Computed values

Crystal	Method	Remark	Result
Ge-S-Te glass (35 at.% S and 30 at.% Te, balance Ge)	r2SCAN	a learned potential made the glass	low-frequency dielectric constant 16.892
glassy Fe-P-B-W (12 at.% P, 11 at.% B and 5 at.% W, balance Fe)	r2SCAN	a learned potential made the glass	vibrational specific heat (harmonic, T = 500 K) 0.435 J/g·K; vibrational specific heat (harmonic, T = 600 K) 0.442 J/g·K